Computed values

## α-cristobalite SiO2(101) surface with 4.9 F atoms per nm²
PBEsol ΔSCF on r2SCAN+rVV10 geometries results
remark: its lab check passed, but had no case like this
Si 2p3/2 binding energy (interior line, about 4 Å deep, referenced to the vacuum level, calibrated to one measured line): 109.51 eV
O 1s binding energy (interior line, about 4 Å deep, referenced to the vacuum level, calibrated to one measured line): 538.93 eV

## adsorbate-free Si(100) with buckled Si-Si dimers in a p(2×2) arrangement, surface Si atom (bonded to 3 Si, and to N of the adsorbate; 0.2 Å below the adsorbate-free surface's top heavy atom) beside reacted SiH3(NEt2) (split into SiH3 (on Si) and C4H10N (on Si)), coverage = 0.85/nm2
r2SCAN ΔSCF on r2SCAN+rVV10 geometries results
remark: its lab check passed, but had no case like this; other products may be lower
BE(Si 2p3/2) relative to E_vac of the surface prior to adsorption (single-line experimental calibration): 104.85 eV
Si 2p3/2 CLS relative to the substrate component: 0.61 eV
initial-state contribution to the Si 2p3/2 core-level shift relative to the substrate peak: 0.33 eV
relaxation contribution to the Si 2p3/2 chemical shift with respect to the substrate peak: 0.28 eV